Simulation summary

rev-vdW-DF2 predicts that SiH2Cl adsorbed on Si-terminated NiSi2(111) (remark: this method missed its lab check) has a ΔE_f (vs. SiH4(g), HCl(g), H2(g)) of -1.52 eV.
HSE06 gives an O vacancy holding one H in amorphous In-Zn oxide (In:Zn = 1:2) (mean over sites, Fermi level at the conduction band minimum, against ½O2 and ½H2) (remark: a learned potential made the glass; not checked against measurements; some of its traps are shallow in r2SCAN, and may ionise in a larger cell) a charged-state formation energy (q = -1) of 4.53 eV.
rev-vdW-DF2 gives CH3CCH2 surface species on an Al3Ti(110) slab with aluminum termination (remark: this method missed its lab check) a formation energy ΔE_f with respect to gaseous CH4 and H2 of 2.85 eV.
HISS predicts that a substitutional fluorine impurity (F_O) in an amorphous oxide of In and Ga in the atomic ratio 3:1 (averaged over sites, Fermi level at E_C, chemical potentials from ½F2 and ½O2) (remark: a learned potential made the glass; not checked against measurements; some sites trap no further electrons; some of its traps are shallow in r2SCAN, and may ionise in a larger cell) has a charged-state formation energy (q = -1) of 1.38 eV.
HISS gives N occupying the oxygen site in amorphous 3:1:2 In-Ga-Zn oxide (at an O site originally bonded to Zn at 1.94 Å, Ga at 1.95 Å, Zn at 2.06 Å, In at 2.24 Å, Fermi level at the conduction band minimum, against ½N2 and ½O2) (remark: a learned potential made the glass; not checked against measurements, and a related check on crystals missed; a single hole may be bound too weakly; one site in one model; may include the glass's own relaxation) a charged-state formation energy (q = 0) of 4.85 eV.
rev-vdW-DF2 predicts that Al(CH2CHCH2)(CH3) adsorbed on RhAl(110) exposing both Al and Rh atoms (remark: this method missed its lab check) has an E_f [reference phases: Al(s), CH4(g), H2(g)] of 1.71 eV.
HISS predicts that F occupying the oxygen site in amorphous 3:2:1 In-Ga-Zn oxide (at an O site originally bonded to Ga at 1.88 Å, Zn at 2.15 Å, In at 2.17 Å, Ga at 2.25 Å, Fermi level at the conduction band minimum, against ½F2 and ½O2) (remark: a learned potential made the glass; not checked against measurements; one site in one model) has a charged-state formation energy (q = +1) of -0.69 eV and a charged-state formation energy (q = -1) of -0.44 eV.
HSE06 predicts that a substitutional nitrogen impurity (N_O) in an amorphous oxide of Ga and Zn in the atomic ratio 2:1 (at an O site with original Ga–O bond lengths of 1.84, 1.86 and 1.87 Å, E_F at the CBM, referenced to ½N2 and ½O2) (remark: a learned potential made the glass; not checked against measurements, and a related check on crystals missed; a single hole may be bound too weakly; one site in one model) has a charged-state formation energy (q = 0) of 4.61 eV.
RPBE//rev-vdW-DF2 gives adsorbed CH3C on Ru(10-15) (remark: the same calculation in rev-vdW-DF2 missed its lab check) a formation energy ΔE_f with respect to gaseous CH4 and H2 of 1.80 eV.
rev-vdW-DF2 predicts that Ti(NH3)I2 adsorbed on TiN(100) exposing both N and Ti atoms (remark: this method missed its lab check) has a formation energy taking Ti(s), HI(g), NH3(g) and H2(g) as the reference states of -4.58 eV.
r2SCAN predicts that interstitial O in non-crystalline Ga-Zn oxide of metal ratio Ga:Zn = 1:5 (peroxide dumbbell when relaxed at charge 0, O–Zn bonds of 1.99/2.02 Å at one end and 2.05/2.12 Å at the other, ε_F at CBM, vs. ½O2) (remark: a learned potential made the glass; not checked against measurements, and a related check on crystals missed; a single hole may be bound too weakly; one site in one model) has a charged-state formation energy (q = -1) of -0.75 eV.
r2SCAN gives a substitutional nitrogen impurity (N_O) in an amorphous oxide of In and Ga in the atomic ratio 1:5 (O site originally coordinated by two Ga (1.82, 1.85 Å) and one In (2.13 Å), Fermi level at the CBM, referenced to ½N2 and ½O2) (remark: a learned potential made the glass; not checked against measurements, and a related check on crystals missed; one site in one model) a charged-state formation energy (q = +1) of 6.06 eV and a charged-state formation energy (q = -1) of 3.87 eV.
rev-vdW-DF2 gives Rh(C2H4)(CO)2 adsorbed on Rh(111) (remark: this method missed its lab check) a formation energy taking Rh(s), CH4(g), H2O(g) and H2(g) as the reference states of 3.44 eV.
RPBE//rev-vdW-DF2 gives SiF3 adsorbed on NiSi(111) exposing both Ni and Si atoms (remark: the same calculation in rev-vdW-DF2 missed its lab check) a ΔE_f (vs. HF(g), SiH4(g), H2(g)) of -3.92 eV.
HSE06 predicts that chlorine interstitial (Cl_i) in a-In-Ga-Zn-O with In:Ga:Zn = 4:2:3 (at a site where it rests at charge -1 as a chloride ion, with Cl bonded to Zn at 2.61 Å, In at 2.61 Å, In at 2.87 Å, In at 2.90 Å, Fermi level at the conduction band minimum, against ½Cl2) (remark: a learned potential made the glass; not checked against measurements; one site in one model) has a charged-state formation energy (q = -1) of -0.43 eV.
RPBE//rev-vdW-DF2 predicts that MoO(HCl)(NH2)Cl2 on Mo/N-terminated β-Mo2N(001) (remark: the same calculation in rev-vdW-DF2 missed its lab check) has a formation energy relative to Mo(s), HCl(g), NH3(g), H2O(g) and H2(g) of -3.97 eV.
HSE06 predicts that fluorine interstitial (F_i) in a-In-Ga-Zn-O with In:Ga:Zn = 10:1:1 (at a site where it rests at charge -1 as a fluoride ion, with F bonded to In at 2.24 Å, Zn at 2.40 Å, In at 2.51 Å, In at 2.64 Å, Fermi level at the conduction band minimum, against ½F2) (remark: a learned potential made the glass; not checked against measurements; one site in one model) has a charged-state formation energy (q = -1) of -3.12 eV.
RPBE//rev-vdW-DF2 gives adsorbed BN on Mo(110) (remark: the same calculation in rev-vdW-DF2 missed its lab check) a ΔE_f (vs. BH3(g), NH3(g), H2(g)) of -1.76 eV.
optB88-vdW//rev-vdW-DF2 predicts that adsorbed CH3CHC(O)CHCHCHCH on Ir(111) (remark: the same calculation in rev-vdW-DF2 missed its lab check) has a ΔE_f (vs. CH4(g), H2O(g), H2(g)) of 5.53 eV.
HSE06 predicts that an O vacancy near the interface of amorphous SiO2 on amorphous InGaZnO4 (1.3 Å into the amorphous InGaZnO4 from interface 1, at a site bonded to 1 Ga + 2 In, Fermi level at the VBM of amorphous InGaZnO4, against O2 molecules) (remark: one site in one model; not converged with the cell's size; not checked against measurements) has a ΔH_f (q = 0) of 3.62 eV.
optB88-vdW//rev-vdW-DF2 gives CH3CH2CHC* on TiSi2(131) (C54 phase, Si/Ti termination, cell with a < b < c) (remark: the same calculation in rev-vdW-DF2 missed its lab check) a formation energy ΔE_f with respect to gaseous CH4 and H2 of 2.61 eV.
HISS gives a C vacancy near the interface of SiO2 on 4H-SiC(1-100) (5.6 Å into the 4H-SiC from interface 1, at a site bonded to 4 Si, Fermi level at the VBM of 4H-SiC, against graphite) (remark: one site in one model; not checked against measurements) a ΔH_f (q = +2) of 1.31 eV, a ΔH_f (q = +1) of 3.11 eV, a ΔH_f (q = 0) of 5.15 eV and a ΔH_f (q = -1) of 8.19 eV.
r2SCAN gives N occupying the oxygen site in amorphous 2:1:3 In-Ga-Zn oxide (O site originally coordinated by two Zn (1.85, 2.10 Å) and one In (2.15 Å), Fermi level at the CBM, referenced to ½N2 and ½O2) (remark: a learned potential made the glass; not checked against measurements, and a related check on crystals missed; one site in one model) a charged-state formation energy (q = +1) of 4.78 eV and a charged-state formation energy (q = -1) of 4.05 eV.
rev-vdW-DF2 gives SiHI on Ni-terminated δ-Ni2Si(100), indexed with b < a < c (remark: this method missed its lab check) a ΔE_f (vs. SiH4(g), HI(g), H2(g)) of -2.52 eV.